First-principles data

Mg3MnO4 [Pmmm]; r2SCAN+U; Mg–O nearest-neighbor distance: 2.08 Å; Mn–O nearest-neighbor distance: 2.14 Å